Au3In3Sn2 (Pmm2), (110) surface, 4.8 Å film; DFT (PBEsol); surface formation energy 0.55 J/m^2
C1 V3(010) slab (Pnma), 16.4 Å thick layer; SevenNet-l3i5 (machine-learned potential); surface formation energy 3.07 J/m^2
Ge1 Ir1 Mn1 Ru1(110) slab (F4̄3m), 6.3 Å thick layer; hybrid DFT (HSE06) (remark: doubtful: it includes the strain energy of another functional's geometry); surface formation energy 1.96 J/m^2
Ag1 Bi2 Ni1(112̄0) slab (P3̄m1), 12.9 Å thick layer; OFR2 (remark: doubtful: it includes the strain energy of another functional's geometry); surface formation energy 0.74 J/m^2
Ti3AuAl2 (P4/mmm), (110) surface, 4.0 Å film; DFT (PBEsol); surface formation energy 1.86 J/m^2
Cu1 Rh1 Se4(100) slab (P2/m), 9.6 Å thick layer; hybrid DFT (HSE06) (remark: doubtful: it includes the strain energy of another functional's geometry); surface formation energy 0.55 J/m^2
Al3 Au1 Y4(110) slab (P4/mmm), 12.6 Å thick layer; PET-MAD-S 1.6 (machine-learned potential); surface formation energy 1.17 J/m^2
Co1 Cu1 Sn6(101̄0) slab (R3̄), 7.0 Å thick layer; PET-OMat-S (machine-learned potential); surface formation energy 0.25 J/m^2
Au8 Ge1(110) slab (I4/mmm), 6.2 Å thick layer; PET-OMat-S (machine-learned potential); surface formation energy 0.82 J/m^2
Cu4 Pd1 Pt5(101) slab (P4/mmm), 10.8 Å thick layer; r2SCAN+SOC (remark: doubtful: it includes the strain energy of another functional's geometry); surface formation energy 1.99 J/m^2
Pd5Se (C2/m), (100) surface, 15.4 Å film; DFT (PBEsol); surface formation energy 1.52 J/m^2
Cl2 Co1 S2(001) slab (C2/m), 20.9 Å thick layer; DFT-LDA (remark: doubtful: it includes the strain energy of another functional's geometry); surface formation energy 0.46 J/m^2
Ba1 La1 N1 O1(100) slab (Pca2₁), 11.1 Å thick layer; HISS (remark: doubtful: it includes the strain energy of another functional's geometry); surface formation energy 0.67 J/m^2
Nb2 Ta1(001) slab (I4/mmm), 4.9 Å thick layer; rev-vdW-DF2 (remark: doubtful: it includes the strain energy of another functional's geometry); surface formation energy 2.50 J/m^2
Ir1 Ru2 Sc3(110) slab (P4/mmm), 9.0 Å thick layer; PET-OMAD-S (machine-learned potential); surface formation energy 2.07 J/m^2
N1 O1 Zr4(110) slab (I4₁md), 10.7 Å thick layer; SevenNet-0 (machine-learned potential); surface formation energy 1.83 J/m^2
Ag1 Au1 Sr1(110) slab (Pnma), 7.9 Å thick layer; r2SCAN+SOC (remark: doubtful: it includes the strain energy of another functional's geometry); surface formation energy 0.86 J/m^2
LaPtGe3 (P2/m), (100) surface, 4.2 Å film; hybrid DFT (HSE06) (remark: doubtful: it includes the strain energy of another functional's geometry); surface formation energy 1.03 J/m^2
Al1 Ni5 Pt6(100) slab (C2/m), 12.9 Å thick layer; DFT (r2SCAN) (remark: doubtful: it includes the strain energy of another functional's geometry); surface formation energy 1.72 J/m^2
Cd5 S3 Te2(112̄0) slab (R3m), 8.6 Å thick layer; DFT-LDA (remark: doubtful: it includes the strain energy of another functional's geometry); surface formation energy 0.34 J/m^2
Cs2MgBr4 (I4/mmm), (100) surface, 10.7 Å film; DFT (PBEsol); surface formation energy 0.16 J/m^2
As2 Au1 La1 Zn1(112̄0) slab (P3m1), 4.3 Å thick layer; r2SCAN+SOC (remark: doubtful: it includes the strain energy of another functional's geometry); surface formation energy 0.60 J/m^2
LaCoC2 (Amm2), (010) surface, 11.3 Å film; DFT (r2SCAN); surface formation energy 1.78 J/m^2
Hg3 Te5 Zn2(100) slab (C2), 5.0 Å thick layer; DFT (PBEsol); surface formation energy 0.33 J/m^2